Computed values

RPBE predicts that silver cluster containing 2 atoms, supported on copper(100) (lowest-energy structure found, unreacted with the surface) (remark: the same calculation in r2SCAN+rVV10 missed its lab check) has an Eb/n relative to isolated adatoms (positive = attractive) of 0.08 eV, a ΔE for detaching one adatom to infinite separation on the surface of 0.15 eV, a ΔE per atom relative to bulk metal of 0.05 eV and an Eb = (E_slab + n E_atom − E_cluster/slab)/n of 1.97 eV. GGA-PBEsol gives the Ru_n cluster (n = 6) on a clean wurtzite ZnO(101̄0) slab (lowest-energy structure found, unreacted with the surface) (remark: the same calculation in r2SCAN+rVV10 missed its lab check; rests on an intact structure that is metastable against reacting with the surface) an Eb/n relative to isolated adatoms (positive = attractive) of 2.94 eV, a ΔE for detaching one adatom to infinite separation on the surface of 4.28 eV and an energy required to break up into separate 4- and 2-atom clusters on the surface of 4.90 eV. r2SCAN+rVV10 gives a supported Mo5 cluster on low-cristobalite SiO₂(101) covered with OSiMe3 at 2.4 groups/nm² and OH at 2.4 groups/nm² (lowest-energy structure found, unreacted with the surface) (remark: this method missed its lab check; an atom lies within the surface; may include a change of the surface itself; rests on an intact structure that is metastable against reacting with the surface) an Eb/n relative to isolated adatoms (positive = attractive) of 2.26 eV and a ΔE for detaching one adatom to infinite separation on the surface of 3.39 eV. r2SCAN+rVV10 predicts that a cluster of 4 Sn atoms on the clean (100) surface of distorted cubic TaN (lowest-energy structure found, unreacted with the surface) (remark: this method missed its lab check; the slab's magnetism may be an artefact; a soft, vacancy-free slab, unlike the real crystal) has an Eb/n relative to isolated adatoms (positive = attractive) of -0.07 eV, a ΔE for detaching one adatom to infinite separation on the surface of -0.02 eV, an Eb = (E_slab + n E_atom − E_cluster/slab)/n of 3.49 eV and an energy required to break up into separate 2- and 2-atom clusters on the surface of -0.14 eV. GGA-PBEsol predicts that Pt4 on S-deficient monolayer MoS₂ (freestanding, one S vacancy per 16 top S sites) (lowest-energy structure found, unreacted with the surface) (remark: the same calculation in r2SCAN+rVV10 missed its lab check; each separated part has a vacancy of its own) has an Eb/n relative to isolated adatoms (positive = attractive) of -1.03 eV, a ΔE for detaching one adatom to infinite separation on the surface of -1.03 eV and an energy required to break up into separate 2- and 2-atom clusters on the surface of 0.55 eV. rev-vdW-DF2 predicts that a 3-atom Mo cluster on the bare InP(110) surface (most stable isomer identified, with any surface reaction) (remark: the same calculation in r2SCAN+rVV10 missed its lab check; may include a change of the surface itself; an atom lies within the surface; it reacts with the surface, and a lower structure may well be missing) has an Eb/n relative to isolated adatoms (positive = attractive) of 1.30 eV, a ΔE per atom relative to bulk metal of 1.11 eV and an Eb = (E_slab + n E_atom − E_cluster/slab)/n of 5.65 eV. RPBE gives 2-atom Pd cluster on clean W₂N(001) in the tetragonal β-Mo₂N structure type (lowest-energy structure found, unreacted with the surface) (remark: the same calculation in r2SCAN+rVV10 missed its lab check; rests on an intact structure that is metastable against reacting with the surface; the flat form may be barely stable, or a saddle; the surface is metastable, as it has a lower form) an Eb/n relative to isolated adatoms (positive = attractive) of -0.64 eV, a ΔE for detaching one adatom to infinite separation on the surface of -1.27 eV and an Eb = (E_slab + n E_atom − E_cluster/slab)/n of 3.07 eV. GGA-PBEsol gives Mo 6-mer on clean Si(100) reconstructed p(2×2) with buckled dimers (lowest-energy structure found, unreacted with the surface) (remark: the same calculation in r2SCAN+rVV10 missed its lab check; an atom lies within the surface; may include a change of the surface itself; rests on an intact structure that is metastable against reacting with the surface; a cluster reacted with the surface in this method; the flat form isn't level) an Eb/n relative to isolated adatoms (positive = attractive) of 0.36 eV, a ΔE for detaching one adatom to infinite separation on the surface of 0.50 eV, a ΔE per atom relative to bulk metal of 1.15 eV, an Eb = (E_slab + n E_atom − E_cluster/slab)/n of 5.97 eV and an energy required to break up into separate 3- and 3-atom clusters on the surface of 1.38 eV. GGA-PBEsol gives monolayer WS₂ with an adsorbed Ag_2 cluster (lowest-energy structure found, unreacted with the surface) (remark: the same calculation in r2SCAN+rVV10 missed its lab check) an Eb/n relative to isolated adatoms (positive = attractive) of 0.62 eV, a ΔE for detaching one adatom to infinite separation on the surface of 1.24 eV, a ΔE per atom relative to bulk metal of 1.80 eV and an Eb = (E_slab + n E_atom − E_cluster/slab)/n of 1.29 eV. GGA-PBEsol predicts that Co_6 cluster on the clean Ti-terminated TiN(111) surface (lowest-energy structure found, unreacted with the surface) (remark: the same calculation in r2SCAN+rVV10 missed its lab check; includes a change of the slab's own moment; the program warned about an electronic state; the slab's magnetism may be an artefact) has an Eb/n relative to isolated adatoms (positive = attractive) of 0.33 eV and a ΔE for detaching one adatom to infinite separation on the surface of 0.71 eV. RPBE gives a 2-atom Co cluster on Ru(0001), with a full layer of H in fcc hollows (most stable isomer identified, with any surface reaction) (remark: the same calculation in r2SCAN+rVV10 missed its lab check; it reacts with the surface, and a lower structure may well be missing) an Eb/n relative to isolated adatoms (positive = attractive) of 0.71 eV, a ΔE per atom relative to bulk metal of 1.12 eV and an Eb = (E_slab + n E_atom − E_cluster/slab)/n of 3.24 eV. HSE06+D3(BJ)//r2SCAN+rVV10 predicts that the α-MoO₃(010)-supported Mo_6 cluster (bare support) (lowest-energy structure found, unreacted with the surface) (remark: the same calculation in r2SCAN+rVV10 missed its lab check; an atom lies within the surface; a larger cell may hold a lower, longer shape; the program warned about an electronic state) has an Eb/n relative to isolated adatoms (positive = attractive) of 0.02 eV, an Eb = (E_slab + n E_atom − E_cluster/slab)/n of 4.68 eV and an energy required to break up into separate 4- and 2-atom clusters on the surface of -1.07 eV. rev-vdW-DF2 gives a 5-atom Al cluster on 4H-SiC(0001), with one H on each top Si atom (lowest form found, unreacted with the surface) (remark: the same calculation in r2SCAN+rVV10 missed its lab check; a larger cell may hold a lower, longer shape; rests on an intact structure that is metastable against reacting with the surface) an Eb/n relative to isolated adatoms (positive = attractive) of 1.42 eV, a ΔE for detaching one adatom to infinite separation on the surface of 1.97 eV, a ΔE per atom relative to bulk metal of 1.53 eV, an Eb = (E_slab + n E_atom − E_cluster/slab)/n of 1.82 eV and an energy required to break up into separate 3- and 2-atom clusters on the surface of 2.89 eV. r2SCAN+rVV10 gives titanium cluster containing 4 atoms, supported on molybdenum(110) (lowest-energy structure found, unreacted with the surface) (remark: this method missed its lab check) an Eb/n relative to isolated adatoms (positive = attractive) of 0.27 eV, a ΔE for detaching one adatom to infinite separation on the surface of 0.52 eV, a ΔE per atom relative to bulk metal of -0.24 eV, an Eb = (E_slab + n E_atom − E_cluster/slab)/n of 5.11 eV and an energy required to break up into separate 2- and 2-atom clusters on the surface of 0.81 eV. GGA-PBEsol predicts that bismuth cluster containing 3 atoms, supported on tungsten(110) (lowest-energy structure found, unreacted with the surface) (remark: the same calculation in r2SCAN+rVV10 missed its lab check) has an Eb/n relative to isolated adatoms (positive = attractive) of -0.07 eV, a ΔE for detaching one adatom to infinite separation on the surface of -0.12 eV and an Eb = (E_slab + n E_atom − E_cluster/slab)/n of 4.57 eV. HSE06+D3(BJ)//r2SCAN+rVV10 predicts that the α-Al₂O₃(0001)-supported Rh_2 cluster (bare support) (lowest-energy structure found, unreacted with the surface) (remark: the same calculation in r2SCAN+rVV10 missed its lab check; the flat form isn't level) has an Eb/n relative to isolated adatoms (positive = attractive) of 0.55 eV, a ΔE for detaching one adatom to infinite separation on the surface of 1.10 eV and an Eb = (E_slab + n E_atom − E_cluster/slab)/n of 2.46 eV.